BiInNbTe5 [P1] was studied in r2SCAN+rVV10, where its energy of formation equals -0.39 eV/atom.
the nickel manganese telluride Ni2MnTe2 [P-3m1, no. 164] was studied in r2SCAN, where its energy of formation equals -0.10 eV/atom.
Within r2SCAN, intermetallic MnBe2 [Fd-3m, no. 227] is found to have an energy of formation of -0.24 eV/atom.
the yttrium aluminum antimonide Y3AlSb4 [Pmm2, no. 25] (NM calculation) was studied in r2SCAN+rVV10, where its energy of formation equals -0.97 eV/atom.
AgZnAlO3 [P21/m] was studied in r2SCAN, where its energy of formation equals -1.96 eV/atom.
Within r2SCAN+rVV10, Ti2Nb7WSe14S2 [P-6m2] is found to have an energy of formation of -1.12 eV/atom.
Within r2SCAN, FeB2 [I41/amd] is found to have an energy of formation of 0.02 eV/atom.
Within r2SCAN, FeGaGe2 [I4/mmm] is found to have an energy of formation of 0.10 eV/atom.
Within r2SCAN+U, K4Fe3AlO8 [Cc] is found to have an energy of formation of -2.03 eV/atom.
Within r2SCAN, TiTa2AgZnSn2Ge [P4/m, no. 83] is found to have an energy of formation of -0.02 eV/atom.
Within r2SCAN+rVV10, the bismuth molybdenum oxide BiMo2O7 [P4/nbm, no. 125] is found to have an energy of formation of -1.86 eV/atom.
Within r2SCAN+rVV10, Mg5P2Te2 [P21/m, no. 11] is found to have an energy of formation of -0.84 eV/atom.
the lanthanum gallium oxide LaGa3O6 [P21/c, no. 14] was studied in r2SCAN, where its energy of formation equals -2.52 eV/atom.
Y2ZrGeSe6 [C2/m, no. 12] was studied in r2SCAN+rVV10, where its energy of formation equals -1.55 eV/atom.
the strontium hafnium cobalt phosphide SrHf2CoP4 [P21/m, no. 11] was studied in r2SCAN, where its energy of formation equals -1.04 eV/atom.
Ge2As2Te5 [P-3m1] was studied in r2SCAN+D4, where its energy of formation equals 0.00 eV/atom.